{"formula": "prereaction complex for gas-phase formation of Ni(NH2)2(CO)3 from Ni(CO)3 and N2H4 by oxidative addition (OA)", "case": "singlet spin state", "xc": "ωB97M-V//ωB97X-D3(BJ)", "remark": "not checked against measurements", "H − H(separated reactants) at 298 K [kJ/mol]": -56.8}
{"formula": "a-InGaZnO (In:Ga:Zn = 1:4:1)", "case": "O atom (neighbours Ga at 1.99 Å (which has 5 O), Ga at 2.00 Å (5 O), In at 2.11 Å (5 O)), melt-quench model no. 8, without defects, 1 eV smearing, energy calibration from the experimental ZnO peak position", "xc": "r²SCAN with a full core hole", "remark": "not checked against measurements; a learned potential made the glass", "cross section at the 1st of 4 maxima in the O K-edge NEXAFS spectrum [Mb]": 0.96, "O K-edge XAS peak cross-section (peak 2 of 4) [Mb]": 0.92, "O K-edge XAS peak height (absolute cross section, 3rd of 4 peaks) [Mb]": 0.81, "O K-edge XAS peak cross-section (peak 4 of 4) [Mb]": 0.52}